Computed values

CCrN4Ti4 (R-3m), neutral N-site vacancy (V_{N}) (next to 3 Cr and 3 Ti), 40-atom cell; r2SCAN+rVV10; density of states N(E) averaged over approximately E_F ± 0.4 eV 0.364 states/eV per atom; spin polarisation near the Fermi level -11.39 %; net magnetic moment of the simulation cell (spin only) 7.181 μB; largest local magnetic moment (spin contribution) 2.339 μB
PdCuSn2 (P-3m1), neutral Cu-on-Pd antisite, 36-atom cell; GGA-PBEsol; density of states N(E) averaged over approximately E_F ± 0.4 eV 0.341 states/eV per atom
Pt3Ag5 (Cmmm); PBEsol+SOC; density of states N(E) averaged over approximately E_F ± 0.4 eV 0.595 states/eV per atom
N6TiZr5 (P-3m1), neutral N self-interstitial (N_{i}), 36-atom cell; HSEsol; density of states N(E) averaged over approximately E_F ± 0.4 eV 0.263 states/eV per atom
CoNb2Rh (C2/m); mBEEF; density of states N(E) averaged over approximately E_F ± 0.4 eV 0.970 states/eV per atom
S4SnTa (P21/m); r²SCAN; density of states N(E) averaged over approximately E_F ± 0.4 eV 0.251 states/eV per atom
O8Sc2V3 (C2/m); r2SCAN+rVV10; density of states N(E) averaged over approximately E_F ± 0.4 eV 0.238 states/eV per atom; spin polarisation near the Fermi level 99.45 %; largest local magnetic moment (spin contribution) 1.477 μB
Mg2Rh2Al (P4/mbm), Pb substituting for Mg, 1 in 12; r²SCAN; density of states N(E) averaged over approximately E_F ± 0.4 eV 0.291 states/eV per atom
Ti2Mo2N3 (I4/mmm), neutral N vacancy (next to 4 Mo and 2 Ti), 35-atom cell; HSE; density of states N(E) averaged over approximately E_F ± 0.4 eV 0.370 states/eV per atom
CoFe14Ge (Cmmm); GGA-PBEsol; density of states N(E) averaged over approximately E_F ± 0.4 eV 0.928 states/eV per atom; spin polarisation near the Fermi level 5.42 %; largest local magnetic moment (spin contribution) 2.298 μB
In4Sb3Se (I-42m); MS-PBEl; density of states N(E) averaged over approximately E_F ± 0.4 eV 0.290 states/eV per atom
BaIr2In9 (P6/mmm); HSE; density of states N(E) averaged over approximately E_F ± 0.4 eV 0.173 states/eV per atom
Mo3P7Ta2W2 (P3m1), neutral W on the Mo site (W_{Mo}) (site 2 of 3), 56-atom cell; HSE (remark: doubtful); density of states N(E) averaged over approximately E_F ± 0.4 eV 0.279 states/eV per atom
Fe11Si5 (Pm-3m), Sb substituting for Si (site 2 of 3), 1 in 10; PBEsol+SOC; density of states N(E) averaged over approximately E_F ± 0.4 eV 0.820 states/eV per atom; net magnetic moment of the simulation cell (spin only) 25.79 μB; largest local magnetic moment (spin contribution) 2.582 μB; maximum absolute site-resolved orbital moment m_orb 0.050 μB
Mg6CuGaO8 (P4/mmm), neutral O vacancy (next to 2 Ga and 4 Mg), 32-atom cell; r²SCAN; density of states N(E) averaged over approximately E_F ± 0.4 eV 0.083 states/eV per atom
BaIrNiSi2 (I-4m2), substitutional Co impurity at the Ni site (Co_{Ni}), 1 in 5; OFR2; density of states N(E) averaged over approximately E_F ± 0.4 eV 0.493 states/eV per atom
Co3CuS8 (R-3), substitutional Sn impurity at the Co site (Sn_{Co}), 1 in 6; r²SCAN; density of states N(E) averaged over approximately E_F ± 0.4 eV 0.359 states/eV per atom; spin polarisation near the Fermi level 47.90 %; net magnetic moment of the simulation cell (spin only) 5.139 μB; largest local magnetic moment (spin contribution) 1.323 μB
ZrNbCN (Pmm2), neutral Zr vacancy (next to 4 C and 2 N), 32-atom cell; HSE; density of states N(E) averaged over approximately E_F ± 0.4 eV 0.236 states/eV per atom
Ge4NiPt5 (Amm2); GGA-PBEsol; density of states N(E) averaged over approximately E_F ± 0.4 eV 0.411 states/eV per atom
PdTe2 (P-3m1), substitutional Ga impurity at the Pd site (Ga_{Pd}), 1 in 9; rev-vdW-DF2; density of states N(E) averaged over approximately E_F ± 0.4 eV 0.492 states/eV per atom
CaGa4Sr (F-43m), substitutional Na impurity at the Sr site (Na_{Sr}), 12.5% Na; r²SCAN (remark: doubtful: the k-mesh, or the interpolation on it, may be too coarse); density of states N(E) averaged over approximately E_F ± 0.4 eV 0.491 states/eV per atom
Cu3SbSe4 (P-43m); r2SCAN+SOC; density of states N(E) averaged over approximately E_F ± 0.4 eV 0.397 states/eV per atom
Cu9HfMg2 (R-3m), substitutional Pt impurity at the Cu site (Pt_{Cu}) (site 1 of 3), 1 in 36; r²SCAN; density of states N(E) averaged over approximately E_F ± 0.4 eV 0.470 states/eV per atom
Mg3Sc6O (R-3m), neutral Sc vacancy (site 2 of 2), 40-atom cell; optB88-vdW; density of states N(E) averaged over approximately E_F ± 0.4 eV 1.262 states/eV per atom